{"formula": "amorphous aluminum boron silicon oxide (B/(Al+B+Si) = 0.29, Si/(Al+B+Si) = 0.28)", "xc": "DFT-r2SCAN", "remark": "a learned potential made the glass", "static dielectric constant": 5.36}
{"formula": "amorphous tantalum titanium oxide (Ti/(Ta+Ti) = 0.25)", "xc": "r2SCAN+rVV10", "remark": "a learned potential made the glass", "density [g/cm³]": 6.880, "Young's modulus [GPa]": 97.4, "mean coordination of the cations": 5.60, "mean bond length [Å]": 1.949, "formation energy [eV/atom]": -3.09}
{"formula": "amorphous GeSiSe (atomic ratio Ge:Si:Se = 50:20:30)", "xc": "DFT-r2SCAN", "remark": "a learned potential made the glass", "static dielectric constant": 16.8}
{"formula": "amorphous AsS (atomic ratio As:S = 60:40)", "xc": "DFT-HSE06", "remark": "a learned potential made the glass", "calculated gap without tail states [eV]": 2.21}
{"formula": "amorphous bismuth tantalum zirconium oxide (Ta/(Bi+Ta+Zr) = 0.37, Zr/(Bi+Ta+Zr) = 0.24)", "xc": "r2SCAN with HSE06's shift", "remark": "a learned potential made the glass", "calculated Tauc gap [eV]": 4.07, "refractive index at 633 nm": 2.241}
{"formula": "amorphous Ge–Sb–Te–Se (15 at.% Ge, 21 at.% Sb, 29 at.% Te and 35 at.% Se)", "xc": "r2SCAN+rVV10", "remark": "a learned potential made the glass", "density [g/cm³]": 5.132, "Young's modulus [GPa]": 17.6, "mean coordination": 2.59, "mean bond length [Å]": 2.627, "formation energy [eV/atom]": -0.0971}
{"formula": "amorphous HfSiAlON (29.5 at.% Hf, 6.6 at.% Si, 2.7 at.% Al, 30.6 at.% O and 30.6 at.% N)", "xc": "r2SCAN+rVV10", "remark": "a learned potential made the glass", "density [g/cm³]": 8.602, "Young's modulus [GPa]": 169, "mean coordination of the cations": 5.51, "mean bond length [Å]": 2.071, "formation energy [eV/atom]": -2.53}
{"formula": "amorphous Ge–Si–Se (50 at.% Ge, 11 at.% Si and 39 at.% Se)", "xc": "r2SCAN with HSE06's shift", "remark": "a learned potential made the glass; this method failed a lab check: Tauc gap, between like materials", "calculated Tauc gap [eV]": 0.888}
{"formula": "amorphous silicon boron aluminum calcium oxide (B/(Si+B+Al+Ca) = 0.19, Al/(Si+B+Al+Ca) = 0.08, Ca/(Si+B+Al+Ca) = 0.06)", "xc": "DFT-r2SCAN", "remark": "a learned potential made the glass", "static dielectric constant": 4.53}
{"formula": "amorphous Ge–As–Se (35 at.% Ge, 24 at.% As and 41 at.% Se)", "xc": "a learned potential", "density [g/cm³]": 4.559, "number density [atoms/nm³]": 36.23, "mean coordination": 2.961}
{"formula": "amorphous Co71B15Al7Zr7", "xc": "DFT-r2SCAN", "remark": "a learned potential made the glass", "density [g/cm³]": 7.815, "mean coordination": 12.1, "mean bond length [Å]": 2.495, "formation energy [eV/atom]": -0.0627}
{"formula": "amorphous SiLaSrON (20.3 at.% Si, 15.1 at.% La, 2.3 at.% Sr, 56.1 at.% O and 6.2 at.% N)", "xc": "r2SCAN+rVV10", "remark": "a learned potential made the glass", "density [g/cm³]": 4.436, "Young's modulus [GPa]": 81.9, "mean coordination of the cations": 5.45, "mean bond length [Å]": 2.184, "formation energy [eV/atom]": -3.16}
{"formula": "amorphous P–Se–S (15 at.% P, 25 at.% Se and 60 at.% S)", "xc": "r2SCAN with HSE06's shift", "remark": "a learned potential made the glass", "refractive index at 1550 nm": 2.248}
{"formula": "amorphous Ge–Se (28 at.% Ge and 72 at.% Se)", "xc": "r2SCAN+rVV10", "remark": "a learned potential made the glass", "density [g/cm³]": 4.188, "Young's modulus [GPa]": 14.6, "mean coordination": 2.56, "mean bond length [Å]": 2.378, "formation energy [eV/atom]": -0.169}
{"formula": "amorphous Ti85Pb15 oxide", "xc": "r2SCAN+rVV10", "remark": "a learned potential made the glass", "density [g/cm³]": 4.845, "Young's modulus [GPa]": 98.8, "mean coordination of the cations": 5.79, "mean bond length [Å]": 2.058, "formation energy [eV/atom]": -3.10}
{"formula": "amorphous Ge–As–Se (45 at.% Ge, 6 at.% As and 49 at.% Se)", "xc": "r2SCAN with HSE06's shift", "remark": "a learned potential made the glass", "refractive index at 1550 nm": 3.412}
{"formula": "amorphous In–Ge–Te–Se (20 at.% In, 27 at.% Ge, 17 at.% Te and 36 at.% Se)", "xc": "r2SCAN with HSE06's shift", "remark": "a learned potential made the glass", "refractive index at 1550 nm": 3.840}
{"formula": "amorphous SiBCN (atomic ratio Si:B:C:N = 5:25:55:15, 3.049 g/cm3)", "xc": "r2SCAN+rVV10", "remark": "a learned potential made the glass", "Young's modulus [GPa]": 491, "mean coordination": 3.71, "mean bond length [Å]": 1.575, "formation energy [eV/atom]": 0.158, "pressure [GPa]": 13}
{"formula": "amorphous B0.346C0.308N0.346:H (48 at.% H, 2.322 g/cm3)", "xc": "r2SCAN with HSE06's shift", "remark": "a learned potential made the glass; this method failed a lab check: refractive index", "refractive index at 633 nm": 2.078}
{"formula": "amorphous Sb–Te–Se (40 at.% Sb, 24 at.% Te and 36 at.% Se)", "xc": "r2SCAN with HSE06's shift", "remark": "a learned potential made the glass; this method failed a lab check: Tauc gap, between like materials", "calculated Tauc gap [eV]": 1.04}
{"formula": "amorphous SbSeS (atomic ratio Sb:Se:S = 40:30:30)", "xc": "r2SCAN+rVV10", "remark": "a learned potential made the glass", "density [g/cm³]": 4.668, "Young's modulus [GPa]": 19.6, "mean coordination": 2.56, "mean bond length [Å]": 2.576, "formation energy [eV/atom]": -0.205}
{"formula": "amorphous zirconium lead titanium oxide (Pb/(Zr+Pb+Ti) = 0.27, Ti/(Zr+Pb+Ti) = 0.23)", "xc": "r2SCAN+rVV10", "remark": "a learned potential made the glass", "density [g/cm³]": 6.055, "Young's modulus [GPa]": 85.3, "mean coordination of the cations": 5.83, "mean bond length [Å]": 2.175, "formation energy [eV/atom]": -3.08}
{"formula": "amorphous zinc hafnium indium oxide (Hf/(Zn+Hf+In) = 0.14, In/(Zn+Hf+In) = 0.11)", "xc": "r2SCAN+rVV10", "remark": "a learned potential made the glass", "density [g/cm³]": 6.557, "Young's modulus [GPa]": 107, "mean coordination of the cations": 4.60, "mean bond length [Å]": 2.029, "formation energy [eV/atom]": -1.98}
{"formula": "amorphous SiAlYON (20 at.% Si, 11.2 at.% Al, 7.3 at.% Y, 49.2 at.% O and 12.3 at.% N)", "xc": "r2SCAN with HSE06's shift", "remark": "a learned potential made the glass", "calculated Tauc gap [eV]": 5.23, "refractive index at 633 nm": 1.765}